Simulation summary

cleavage of the Si-N bond in Si(NH2)2F-NHSiH3 (a Si3N4 model cluster) by aqueous F⁻, 1 further explicit water, etchant at 1 mol/L, associative path by ωB97M-V/SMD//B3LYP-D4 (remark: this method missed its lab check; with so few waters the separated reactants lie too high, so the etchant seems too reactive) -> electronic energy of the pre-reaction complex with respect to the separated reactants -32.5 kJ/mol, electronic energy of transition state 1 (silicon–fluorine bond formation) referenced to the infinitely separated reactants -15.5 kJ/mol, electronic energy change on forming the intermediate adduct from the isolated reactants -80.0 kJ/mol, electronic energy ΔEel of the second TS (H transfer with rupture of the Si–N bond) referenced to the infinitely separated reactants 19.6 kJ/mol, electronic energy of the post-reaction complex with respect to the separated reactants -96.6 kJ/mol
aqueous cleavage of the Si-H bond of Si(OSiH3)(SiH3)(OH)-H (a cluster model of silicon with oxygen) by water, microsolvated by 3 additional waters, in pure water, associative channel by ωB97M-V/SMD//B3LYP-D4 (remark: this method missed its lab check) -> electronic energy of the pre-reaction complex with respect to the separated reactants -34.7 kJ/mol, electronic energy of the first saddle point (Si–O bond making with 2 H transfers) relative to the separated-reactant asymptote 33.9 kJ/mol, electronic energy change on forming the intermediate adduct from the isolated reactants 25.1 kJ/mol, E_elec of the Si–H cleavage/H-transfer transition state TS2 relative to the sum of the isolated reactant energies 47.9 kJ/mol, electronic energy of the post-reaction complex with respect to the separated reactants -97.2 kJ/mol
the aqueous cleavage of the Nb-N bond of NbO(OH)2-NHNbO(OH)2 (a cluster model of the oxidised surface of a nitride of Nb) by acid hydrolysis with H3O⁺, 3 further explicit waters, etchant at 1 mol/L, hydrolysis by ωB97M-V/SMD//B3LYP-D4 (remark: this method missed its lab check; includes the metal's uptake of water; the metal may hold too few waters; forms with a further bridge, which can be much lower, were left out) -> electronic energy of the pre-reaction complex with respect to the separated reactants -162.9 kJ/mol, electronic energy of the post-reaction complex with respect to the separated reactants -193.6 kJ/mol
aqueous cleavage of the Si-N bond of Si(NH2)2F-NHSiH3 (a cluster model of silicon nitride) by water (helped by acetic acid), 3 added explicit waters, c(etchant) = 1 mol/L, along the associative path by ωB97M-V/SMD//B3LYP-D4 (remark: this method missed its lab check) -> electronic energy of the pre-reaction complex with respect to the separated reactants -41.2 kJ/mol, electronic energy of transition state 1 (silicon–oxygen bond formation) referenced to the infinitely separated reactants -40.5 kJ/mol, relative electronic energy of the first intermediate (adduct, separated reactants = 0) -66.4 kJ/mol, ΔE_elec of the H-transfer transition state TS2 vs. separated reactants -58.7 kJ/mol, electronic energy of the second intermediate (adduct) relative to the isolated reactants -101.7 kJ/mol, ΔEel of the H-transfer transition state TS3 vs. separated reactants -70.9 kJ/mol
reaction of the F⁻ anion with Ge(OGeH3)(OH)2–OGeH3 (model compound for GeO2) that cleaves the Ge–O linkage in water, 3 added explicit waters, c(etchant) = 1 mol/L, along the associative path by ωB97M-V/SMD//B3LYP-D4 (remark: this method missed its lab check) -> electronic energy of the pre-reaction complex with respect to the separated reactants -63.9 kJ/mol, electronic energy of transition state 1 (germanium–fluorine bond formation) referenced to the infinitely separated reactants -48.7 kJ/mol, electronic energy change on forming the intermediate adduct from the isolated reactants -71.5 kJ/mol, electronic energy of the second transition state (Ge–O bond breaking with 2 hydrogen transfers) with respect to the isolated reactants 1.8 kJ/mol, electronic energy of the post-reaction complex with respect to the separated reactants -65.3 kJ/mol
the aqueous cleavage of the Si-O bond of Si(OH)3-OAl(OH)3⁻ (a cluster model of a silicate of Al) by OH⁻, 3 further explicit waters, etchant at 1 mol/L, associative path by ωB97M-V/SMD//B3LYP-D4 (remark: this method missed its lab check; continuum solvation is poor at so high a charge; includes the metal's uptake of water; the metal may hold too few waters; forms with a further bridge, which can be much lower, were left out) -> electronic energy of the pre-reaction complex with respect to the separated reactants -86.8 kJ/mol, electronic energy of transition state 1 (silicon–oxygen bond formation) referenced to the infinitely separated reactants -27.4 kJ/mol, relative electronic energy of the first intermediate (adduct, separated reactants = 0) -54.6 kJ/mol, ΔE_elec of the H-transfer transition state TS2 vs. separated reactants -13.5 kJ/mol, electronic energy of the second intermediate (adduct) relative to the isolated reactants -15.8 kJ/mol, electronic energy of TS3 (Si-O bond cleavage) relative to the separated reactants -13.0 kJ/mol
H2SO4-induced splitting of Hf(OH)3-OHf(OH)3 (HfO2 model cluster) at its Hf–O bond under aqueous conditions, extra explicit H2O: 3, etchant: 1 mol/L, preassociated, pathway: metal binds incoming ligand first by ωB97M-V/SMD//B3LYP-D4 (remark: this method missed its lab check; includes the metal's uptake of water; the metal may hold too few waters; forms with a further bridge, which can be much lower, were left out) -> electronic energy of the pre-reaction complex with respect to the separated reactants -224.5 kJ/mol, electronic energy of transition state 1 (hafnium–oxygen bond formation) referenced to the infinitely separated reactants -205.1 kJ/mol, first-intermediate electronic energy (after the metal binds a new group other than water, before bond cleavage) referenced to the reactants at infinite separation -270.2 kJ/mol, ΔE_elec of the H-transfer transition state TS2 vs. separated reactants -219.7 kJ/mol, ΔEel of INT2 vs. separated reactants (scissile bond intact, new non-aqua ligand on the metal) -225.5 kJ/mol, electronic energy of TS3 (Hf-O bond cleavage) relative to the separated reactants -211.8 kJ/mol
aqueous cleavage of the Si-H bond of Si(OSiH3)(SiH3)(OH)-H (a cluster model of silicon with oxygen) by OH⁻, 3 added explicit waters, c(etchant) = 1 mol/L, along the associative path by ωB97M-V/SMD//B3LYP-D4 (remark: this method missed its lab check) -> electronic energy of the pre-reaction complex with respect to the separated reactants -82.9 kJ/mol, electronic energy of the first saddle point (Si–O bond making with 2 H transfers) relative to the separated-reactant asymptote -22.4 kJ/mol, relative electronic energy of the first intermediate (adduct, separated reactants = 0) -78.8 kJ/mol, electronic energy ΔE of the second TS (rupture of the Si–H bond) measured from the separated reactants -44.4 kJ/mol, electronic energy of IM2 (bond cleaved, new group attached to the centre) with respect to the isolated reactants -56.2 kJ/mol, ΔEel of the H-transfer transition state TS3 vs. separated reactants -51.6 kJ/mol